Calculated properties

Crystal; Space group; Case; Functional; Remark; Result
TiB2; P6/mmm; Ta migration by the vacancy mechanism, on Ti's site, paired with a vacancy of Ti; r2SCAN; -; "tantalum Bader net charge in the minimum-energy state 1.58 e; m_Ta, lowest-energy state 0 Bohr magnetons; relaxation volume in the lowest-energy state -0.2 Å³; closest Ta-B contact in the lowest-energy structure 2.37 Å; closest Ta-Ti contact in the lowest-energy structure 3.01 Å"
pyridine adsorbed on bare tetragonal SrTiO3(001), TiO2-ended; -; molecularly adsorbed at 0.83 per nm²; rev-vdW-DF2//r2SCAN+rVV10; the real surface's reconstruction is left out; electronic adsorption energy ΔE_ads, exothermic negative -1.26 eV
pristine palladium (111) substrate; -; "N atom (bonded to 2 C and Hf; one of 2 alike) of intact adsorbed Hf(NMe2)4, θ = 0.95 nm⁻²"; PBEsol ΔSCF on r2SCAN+rVV10 geometries; its lab check passed, but had no case like this; N 1s core-level binding energy (CLBE, Fermi-level reference, aligned to one measured peak) 397.65 eV
reaction CHCHCCHCCHCH* → CHCHCCHC* + C2H2* on Al/Cu-terminated η2-CuAl(001) (axes b < c < a); -; -; r2SCAN+rVV10//rev-vdW-DF2; not checked against measurements; reaction energy at infinite separation of the adsorbed species 1.12 eV
pristine Mo(110) slab; -; "band of the Ta-Cl stretch of Cl bonded to Mo and Ta (mixed with the symmetric Mo-Cl stretch of Cl bonded to three Mo; one mode per cell) at the reacting site after the step TaCl5 → TaCl4* + Cl*, A_cell = 1.1 nm²"; rev-vdW-DF2; "not checked against measurements; the product may have lower forms"; infrared intensity I_⊥ (per cell, field perpendicular to the surface plane) 0.5 km/mol
vacancy-compensated, anion-doped Pca2₁ Hf0.5Zr0.5O2 with N on 3.12% of anion sites and 1.56% of O sites empty; -; (001) layer under equibiaxial strain of -2%, one Hf16Zr16O61N2 special quasi-random cell, domain-wall-free switching through Pbcm with oxygen displaced across the cation layers; r2SCAN; not checked against measurements; "polarization switching barrier 150.3 meV per formula unit; energy difference between the reversed and initial states at fixed dopant positions 18.7 meV per formula unit; ferroelectric polarization P_s along c, half of the total reversal 2P_s 66.8 μC cm⁻²"
Pca2_1 Hf0.5Zr0.5O2 (010) slab in vacuum (2 cation layers); -; c as the polar axis, Hf layers alternating with Zr layers, each surface carrying 2 adsorbed H2O per 27 Å²; r2SCAN on r2SCAN+rVV10 geometries; the same calculation in r2SCAN+rVV10 missed its lab check; E_surf (mean of both faces, relative to the crystal and free H2O at 0 K) -0.16 J m-2
polar orthorhombic Hf0.5Zr0.5O2 whose cation sites are 6.25% Gd and 3.12% Si, with 1.56% of the O sites vacant to compensate; -; 0 GPa, Zr15Hf14Gd2SiO63 quasirandom supercell, single configuration, single domain, 1-axis on the long axis, 3-axis on the polarization vector as defined from cubic fluorite; r2SCAN+rVV10; not checked against measurements; "piezoelectric charge coefficient (d33) -0.8 pm/V; piezoelectric charge coefficient (d31) -0.8 pm/V; piezoelectric charge coefficient (d32) -2.2 pm/V; piezoelectric charge coefficient (d15) 2.3 pm/V; piezoelectric charge coefficient (d24) 12.6 pm/V; piezoelectric strain coefficient d33,f of a laterally clamped film, along c -1.81 pm/V"